compound, symmetry, case, method, remark, result
Co₂Si, "Pnma, No. 62", -, DFT (PBE), -, density of states N(E) averaged over approximately E_F ± 0.4 eV 0.902 states/eV per atom; DOS spin polarization near E_F -8.47 %; maximum local spin moment 0.502 Bohr magnetons
SnSi2, C2/m, -, LAK, -, density of states N(E) averaged over approximately E_F ± 0.4 eV 0.096 states/eV per atom
Sr₃Ti₂NbO₉, "P4/mmm, No. 123", -, DFT-LDA, -, density of states N(E) averaged over approximately E_F ± 0.4 eV 0.163 states/eV per atom
MgCo₂, "P6₃/mmc, No. 194", spins ferromagnetic, WC, -, density of states N(E) averaged over approximately E_F ± 0.4 eV 1.176 states/eV per atom; DOS spin polarization near E_F -39.20 %; maximum local spin moment 1.126 Bohr magnetons
NbReS₂Te₂, "Pmn2₁, No. 31", -1.2% biaxial strain in the (001) plane, r2SCAN+rVV10, -, density of states N(E) averaged over approximately E_F ± 0.4 eV 0.301 states/eV per atom
Ba₂Ti₂Fe₂As₄O, "I4/mmm, No. 139", +1.2% biaxial strain in the (001) plane, rSCAN, doubtful, density of states N(E) averaged over approximately E_F ± 0.4 eV 0.620 states/eV per atom
Mo3ReS8, Imm2, -, GFN1-xTB (tight binding), -, density of states N(E) averaged over approximately E_F ± 0.4 eV 0.238 states/eV per atom
W₃AlC₂, "P6₃/mmc, No. 194", -, DFT-LDA, -, density of states N(E) averaged over approximately E_F ± 0.4 eV 0.653 states/eV per atom
Fe₃TlTe₃, "P6₃/m, No. 176", -, DFT (PBEsol), -, density of states N(E) averaged over approximately E_F ± 0.4 eV 0.661 states/eV per atom; DOS spin polarization near E_F 33.49 %; maximum local spin moment 2.192 Bohr magnetons
Ti2NbMoS8, C2/m, -1% biaxial strain in the (100) plane, GFN1-xTB (tight binding), -, density of states N(E) averaged over approximately E_F ± 0.4 eV 0.921 states/eV per atom
Ru5CuAl6, Cmmm, -2.4% uniaxial strain along [001], DFT (PBE), -, density of states N(E) averaged over approximately E_F ± 0.4 eV 0.490 states/eV per atom
B₂NP, "P3m1, No. 156", at 4 GPa, PBE+D3(BJ), -, density of states N(E) averaged over approximately E_F ± 0.4 eV 0.224 states/eV per atom
TaMoPt₂Se₈, "P6̄m2, No. 187", -0.8% uniaxial strain along [1-100], DFT-LDA, -, density of states N(E) averaged over approximately E_F ± 0.4 eV 0.537 states/eV per atom
Hf2WTaO8, Cmmm, -, DFT-LDA, doubtful, density of states N(E) averaged over approximately E_F ± 0.4 eV 0.505 states/eV per atom
HfTi₅O₆, "P6̄, No. 174", -, DFT (PBE), -, density of states N(E) averaged over approximately E_F ± 0.4 eV 0.169 states/eV per atom
WTaS₂Te₂, "Pm, No. 6", -, r2SCAN+rVV10, -, density of states N(E) averaged over approximately E_F ± 0.4 eV 0.357 states/eV per atom